First-principles data

Task: estimate the BLYP result for YTlPbI$_6$ in P312, #149.
Answer: formation energy -1.25 eV per atom

Q: What does PET-MAD-S 1.6 (machine-learned potential) give for CaPdAuZn in R3m?
A: The bulk modulus is 60 GPa.

Task: estimate the DD-RSH-CAM result for TlAsF6 in R-3.
Answer: calculated smallest direct gap 8.751 eV

Task: estimate the CHGNet 0.3.0 (machine-learned potential) result for MgZnPbSnS$_4$ in P2/m, #10 (+2.4% [010] uniaxial strain) (remark: without LO-TO splitting).
Answer: highest zone-center phonon frequency 259 cm⁻¹

Q: What does GGA-PBEsol give for CsKAgSb in P21/m (-3.6% biaxial strain in the (001) plane)?
A: The volume is 35.6 Å³ per atom.

Q: What does GGA-PBEsol give for Sr2AuAs in R3m (remark: without LO-TO splitting)?
A: The highest zone-center phonon frequency is 156 cm⁻¹.

Q: What does mBEEF give for Ge$_2$O$_3$ in R$\bar{3}$, #148?
A: The hole mass (harmonic mean over directions) is 0.727 m_e.

Task: estimate the GGA-PBEsol result for SrCuSi$_3$ in I4mm, #107.
Answer: lowest optical phonon at the zone centre (negative if imaginary) 127.8 cm⁻¹, resistivity from phonons at 300 K (in the basal plane) 10.12 μΩ cm, resistivity from phonons at 300 K (along c) 51.07 μΩ cm, electron-phonon coupling constant λ 0.338 and electrons' mean free path at 300 K 14.02 nm

Q: What does PBEsol+SOC give for HfZr$_2$SSe$_5$ in P3m1, #156 (remark: doubtful: the gap is so narrow that the bands may be crossed or inverted)?
A: The calculated smallest direct gap is 0.882 eV.

Task: estimate the r²SCAN+D3(BJ) result for TaReS$_3$Te in P3m1, #156 (remark: doubtful).
Answer: formation energy -0.59 eV per atom

Q: What does HSE give for NiO in P4$_2$/mmc, #131?
A: The calculated band gap is 2.31 eV.
In experiments on NiO (rock salt, Fm-3m), the band gap is 3.7 eV.

Task: estimate the WC result for Hg2CuTi-type Ti$_2$CoGa.
Answer: density of states within about 0.2 eV of the Fermi level 0.894 states/eV per atom, mean Fermi velocity 1.476 10⁵ m/s, spin polarisation near the Fermi level 98.74 % and largest spin moment on one atom 1.058 μB

Q: What does PBEsol+D3 give for Ag2CdSiSe2Te2 in C2?
A: The hole mass (harmonic mean over directions) is 0.317 m_e.

Q: What does r²SCAN give for ordered In$_{2.5}$Ga$_{0.5}$S$_4$ in I$\bar{4}$, #82 (+1% [110] uniaxial strain)?
A: The lowest optical phonon at the zone centre (negative if imaginary) is 26.98 cm⁻¹.

Q: What does GGA-PBEsol give for Mg$_7$BeSe$_8$ in P3m1, #156?
A: The mean electron effective mass is 0.19 electron masses.

Task: estimate the HISS result for AgYScAl in F$\bar{4}$3m, #216.
Answer: elastic constant C44 56.64 GPa, Poisson's ratio (Hill average) 0.270, longitudinal speed of sound in a polycrystal 5.102 km/s, transverse speed of sound in a polycrystal 2.863 km/s and elastic Debye temperature 337.7 K